First-principles data

Within PET-MAD-S 1.6 (machine-learned potential), a (010)-oriented Pd2Bi surface [Cmc2_1, #36] (18.2 Å slab) is found to have a γ_surf of 0.84 J/m2.
a (101)-oriented Ti2Cr surface [I4/mmm, #139] (11.6 Å slab) was studied in LDA (remark: doubtful: it includes the strain energy of another functional's geometry), where its γ_surf equals 2.70 J/m2.
Within HSE06, a (110)-oriented Y4ScAu5 surface [P4/mmm, #123] (9.9 Å slab) (remark: doubtful: it includes the strain energy of another functional's geometry) is found to have a γ_surf of 1.08 J/m2.
a (110)-oriented HfZr4Zn surface [P4/mmm, #123] (8.9 Å slab) was studied in r2SCAN, where its γ_surf equals 1.64 J/m2.